Within PET-OMat-S+D3(BJ) (machine-learned potential), In2PBr in Pmn2_1 is found to have a volume of 28.9 Å³/atom. ordered Sn0.5Si0.5O2 (010) in P2_1/c (4.6 Å film) was studied in RPBE+D3 (remark: doubtful: it includes the strain energy of another functional's geometry), where its surface energy equals 1.10 J/m2. Within PBE, MoAu in R-3m is found to have a resistivity times mean free path, ρλ (along c) of 5.040 10⁻¹⁶ Ω m² and an energy of mixing from Mo and Au in the Im-3m structure of 574.2 meV/atom. Ge_Si in edgarbaileyite (Hg6Si2O7) (1 in 4) was studied in PBEsol, where its calculated widest gap near the Fermi level equals 1.350 eV and its calculated gap between filled and empty levels equals 1.350 eV. A (110) film of NbC (about 13 Å thick, with V for the outermost Nb) was studied in PBE, where its work function equals 4.26 eV. Within HSE06@PBE, ordered AlP0.2As0.8 (010) in Cm (6.0 Å film) is found to have an ionization energy of 5.82 eV. Ge substituting for P (next to 4 Ga) in Ga3AlP4 in Amm2 (1 in 16) was studied in PBEsol, where its substitution energy equals 1.58 eV. The (100) face of rammelsbergite (nickel diarsenide) (11.8 Å film) was studied in PBE (remark: doubtful: it includes the strain energy of another functional's geometry), where its surface energy equals 1.19 J/m2. ordered MnSi0.5Ge0.5 in P2_1 was studied in r²SCAN, where its calculated band gap equals 0.00 eV. Within HSE06@PBE, ordered SnS0.5Se1.5 in Pc is found to have a calculated band gap of 1.39 eV. W2MoGeSi5 in Cm was studied in PET-OMat-S (machine-learned potential) (remark: without LO-TO splitting), where its top optical phonon equals 413 cm-1. A neutral N vacancy (site 4 of 4) in Ge3N4 in P31c (28-atom cell) was studied in PBE (remark: doubtful: the moment doesn't fit the electron count, so bands are partly filled on this k-mesh), where its net spin moment of the cell equals 0.551 μB and its largest spin moment on one atom equals 0.065 μB. Within r²SCAN+rVV10, the (11-20) face of gallium(III) sulfide (Ga2S3) in R-3 (9.3 Å film) (remark: doubtful: the cells may differ in a second way, such as a distortion that only some of them made, so their differences needn't come from the stated change) is found to have a calculated smallest direct gap of 1.481 eV. In experiments on bulk Ga2S3 (α, monoclinic, Cc), the optical gap is 3.44 eV. Within PBE, a (110) thin film of gallium nitride (GaN) (about 8 Å thick) is found to have an electron affinity of 4.32 eV. Within EAM (force field), CuPt-type PtAg (11-20) (6.9 Å film) is found to have a surface energy of 1.84 J/m2. 2H-zinc selenide (10-10) (13.8 Å film) was studied in PBEsol, where its surface energy equals 0.37 J/m2. As measured, ZnSe (F-43m) has a surface energy of 0.6 J/m² ((110) face, fracture energy, fracture experiments).